## PbGa4Te7 (P-3m1)
PBE+D3(BJ) results
formation energy from the elements: -0.19 eV/atom

## palladium monogermanide (P213)
SevenNet-0 (machine-learned potential) results
formation energy from the elements: -0.42 eV/atom

## TaSnSe2S2, nanosheet
r²SCAN results
remark: doubtful: it includes the strain energy of another functional's geometry
formation energy from the elements: -0.72 eV/atom

## Li2CaSi (Pm-3m)
GGA-PBE results
formation energy from the elements: -0.07 eV/atom

## La2YLuO6 (P3m1)
MACE-MPA-0 (machine-learned potential) results
formation energy from the elements: -3.60 eV/atom

## Ba4PbO5 (I4/mmm)
WC results
formation energy from the elements: -2.51 eV/atom

## Hg2SSe (P-4m2)
GGA-PBE results
remark: doubtful
formation energy from the elements: -0.21 eV/atom

## ordered SnS0.5Se0.5 (Amm2)
LDA results
remark: doubtful: it includes the strain energy of another functional's geometry
formation energy from the elements: -0.47 eV/atom

## SmY2O4Cl (P4/mmm)
GGA-PBE results
formation energy from the elements: -3.13 eV/atom

## LaSc2In2N5 (R3m)
optB88-vdW results
remark: doubtful: it includes the strain energy of another functional's geometry
formation energy from the elements: -1.03 eV/atom

## Cd4S2SeTe (Pm)
rev-vdW-DF2 results
remark: doubtful: it relaxed to a cell whose proportions differ from the given one's by over 8%
formation energy from the elements: -0.45 eV/atom

## In3AsSb2 (P3m1)
MACE-MPA-0 (machine-learned potential) results
formation energy from the elements: -0.14 eV/atom